* amorphous SiO2 with 4.1 F per nm², etch step (*O)SiF3 + CF3(g) → *OCF3 + SiF3(g) (CF3• breaking the last Si-O back bond, from the O side; once the site has reacted with 2 HF), at a site where one Si atom starts bonded to F at 1.56, F at 1.57, F at 1.57, O at 1.60 Å, 1.45 nm² cell: r2SCAN+rVV10 (remark: not checked against measurements; one patch of a glass that a learned potential made; one site of one small amorphous model; the surface is metastable, as it has a lower form) energy of adsorption before the reaction step (negative if bound) -0.28 eV, overall reaction energy, separated reactants to separated products 1.38 eV
* H-Ge(111) surface with each top Ge atom singly terminated, etch step (*Ge)SiH2(OH) + HF(g) → *GeH + SiH2F(OH)(g) (HF breaking the last Si-Ge back bond), A_cell = 1.25 nm²: rev-vdW-DF2//r2SCAN+rVV10 (remark: not checked against measurements) energy change on adsorption of the intact reactant (negative if bound) -0.40 eV, overall reaction energy (isolated reactants to isolated products) -1.00 eV, energy of reaction from infinitely separated reactants to surface-bound products prior to desorption -1.16 eV, desorption energy of the gas-phase product 0.16 eV
* Si0.5Ge0.5(100)-(2×1), with one H on each dimer atom, etch step (*Ge)(*Si)(*SiH)GeH + HCl(g) → (*Ge)(*SiH)GeHCl + *SiH (HCl breaking the Ge-Si back bond), at the Ge that starts bonded to H at 1.54, Si at 2.40, Si at 2.46 and Ge at 2.44 Å, whose 2.40 Å bond breaks, 1.22 nm² cell: RPBE//r2SCAN+rVV10 (remark: not checked against measurements; one random arrangement of the alloy) energy change on adsorption of the intact reactant (negative if bound) 0.13 eV, relative energy of the product (separated reactants = 0) 0.41 eV
* fluorinated wz-ZnO(10-10), 11.9 F nm⁻², ligand transfer F* + Htfac → tfac* + HF (tfac = trifluoroacetylacetonate), which hands tfac to a top Zn atom (originally bonded to 4 F and 1 O), 1.34 nm² slab cell: r2SCAN+rVV10 (remark: not checked against measurements; the surface is metastable, as it has a lower form) energy of adsorption before the reaction step (negative if bound) -1.12 eV, overall reaction energy, separated reactants to separated products -0.40 eV, energy change from the separated reactants to the products as adsorbed, desorption not included -0.85 eV, product desorption energy 0.45 eV, ΔE (separated reactants → separated products, most stable surface structure found) -0.51 eV
* Si(111) capped by a monolayer of Cl, one on each topmost Si, etch step (*Si)2SiCl2 + H(g) → (*Si)SiHCl2 + *Si• (H• breaking the Si-Si back bond; once the site has reacted with 1 Cl2), 1.15 nm² slab cell: r2SCAN+rVV10 (remark: not checked against measurements; an adsorbed atom starts beneath the surface; includes the strain of a crowded layer) energy of adsorption before the reaction step (negative if bound) -0.06 eV
* β-Si3N4(0001) with respective NH2 and NH surface densities of 6.0 and 6.0 nm⁻², reaction N-H* + ZrCp(NMe2)3 → N-Zr(NMe2)3* + CpH (first ligand exchange), A_cell = 1.50 nm²: rev-vdW-DF2//r2SCAN+rVV10 (remark: not checked against measurements) energy change on reactant adsorption (adsorbed minus separated) -0.69 eV, overall reaction energy ΔE (isolated reactants → isolated products) 0.51 eV, reaction energy at the best site found, after byproduct desorption and relative to the separated reactants 0.32 eV, net energy change for adsorption plus surface reaction, starting from separated reactants and excluding product desorption 0.40 eV, desorption energy of the gas-phase product 0.11 eV
* 4H-polytype SiC(11-20) otherwise covered by H, reaction H(g) + SiH2Cl* → SiH2* + HCl(g) (abstraction by a radical) at a surface Si atom, neighbouring C site occupied by H, cell area 1.07 nm²: r2SCAN+rVV10 (remark: not checked against measurements; the reference surface relaxed to a lower form) energy of adsorption before reaction, with negative values for bound states -0.03 eV, reaction energy ΔE, separated reactants → separated products 0.01 eV
* (-111) face of β-ZrF4, ligand transfer F* + AlCl2(CH3) → Cl* + AlFCl(CH3), which hands Cl to a top Zr atom (originally bonded to 6 F), 1.80 nm² slab cell: HSE06-D3(BJ)//r2SCAN+rVV10 (remark: not checked against measurements) energy of adsorption before the reaction step (negative if bound) -1.62 eV, overall reaction energy, separated reactants to separated products 0.03 eV, energy change from the separated reactants to the products as adsorbed, desorption not included -1.33 eV, product desorption energy 1.36 eV
* diamond(001)-2x1, H-covered except at the site, reaction NH3(g) → NH2* + H* (dissociative adsorption) at the two atoms of one dimer (bare C and bare C), in-plane supercell area 1.01 nm²: r2SCAN+rVV10 (remark: not checked against measurements) energy of adsorption before reaction, with negative values for bound states -0.23 eV, product energy referenced to the separated reactants -2.90 eV